Sc<sub>2</sub>Ge<sub>2</sub>S<sub>5</sub> [P-3m1], atomically thin sheet, 2L by r2SCAN+rVV10 → calculated direct gap E<sub>g</sub>,dir 1.122 eV
zinc-blende InSb(1 1 0) surface [F-43m], d<sub>slab</sub> = 14.1 Å by DFT (LDA) → calculated direct gap E<sub>g</sub>,dir 0.317 eV [lab value: bulk InSb (sphalerite, F-43m): band gap 0.18 eV (at Γ)]
CaSrH<sub>4</sub>(0 1 0) surface [Pmc2<sub>1</sub>], d<sub>slab</sub> = 20.8 Å by SCAN → calculated direct gap E<sub>g</sub>,dir 3.291 eV
GaInP<sub>2</sub>(11-20) surface [P3m1], d<sub>slab</sub> = 8.1 Å by DFT-HSE06 → calculated direct gap E<sub>g</sub>,dir 2.434 eV [lab value: bulk Ga0.5In0.5P (alloy, F-43m): band gap 1.98 eV]
Ga<sub>3</sub>P<sub>3</sub>H<sub>2</sub> [R3m] by DFT (LDA) → calculated direct gap E<sub>g</sub>,dir 1.403 eV
Si<sub>2</sub>CN<sub>4</sub>(1 0 0) surface [Aea2], d<sub>slab</sub> = 8.3 Å by DFT-PBEsol → calculated direct gap E<sub>g</sub>,dir 3.687 eV
Ga3Al2As3Sb2 [I-4m2] by DFT (LDA) (remark: doubtful: the gap is so narrow that the bands may be crossed or inverted) → calculated direct gap E<sub>g</sub>,dir 0.091 eV
NaCl-type AgI(1 1 0) surface, d<sub>slab</sub> = 8.5 Å by DFT (LDA) → calculated direct gap E<sub>g</sub>,dir 1.059 eV [lab value: bulk AgI (wurtzite, P63mc): band gap 2.8 eV (300 K)]
AlInPAs(11-20) surface [R3m], d<sub>slab</sub> = 4.0 Å by DFT-HSE06 → calculated direct gap E<sub>g</sub>,dir 2.787 eV
PbSnTe2 [R-3m] by DFT-HSE06 → calculated direct gap E<sub>g</sub>,dir 0.744 eV
SnGeSTe(11-20) surface [R3m], d<sub>slab</sub> = 6.2 Å by HSE06@PBE → calculated direct gap E<sub>g</sub>,dir 0.856 eV
Ge<sub>2</sub>N<sub>2</sub>O [Cmc2<sub>1</sub>] by vdW-DF-cx → calculated direct gap E<sub>g</sub>,dir 2.816 eV